{"formula": "Nb3CN2", "sg": "R32", "case": "tantalum substitutional on niobium (TaNb) (site 1 of 2), substituted fraction x = 1/24", "xc": "r2SCAN+SOC", "remark": "doubtful: it includes the strain energy of another functional's geometry", "ΔE_sub [eV]": 0.05}
{"formula": "CsAuS2", "sg": "P4/mbm", "xc": "PBEsol", "C33 [GPa]": 110.2, "C44 [GPa]": 11.73, "highest zone-center phonon frequency of the computed cell [cm^-1]": 328.6, "Voigt-Reuss-Hill Poisson ratio ν_VRH": 0.288, "longitudinal sound velocity v_l (polycrystalline) [km/s]": 2.726, "shear sound speed (polycrystalline) [km/s]": 1.488}
{"formula": "Zr2RhNiCu2In2", "sg": "P-4m2", "case": "neutral indium-on-nickel antisite (InNi), 32-atom simulation cell", "xc": "r2SCAN", "DOS near E_F (about ±0.4 eV) [states/eV per atom]": 0.452}
{"formula": "YbBi2O4I", "sg": "P4/mmm", "case": "neutral vacant ytterbium site (VYb), 32-atom simulation cell", "xc": "TM", "DOS near E_F (about ±0.4 eV) [states/eV per atom]": 0.743}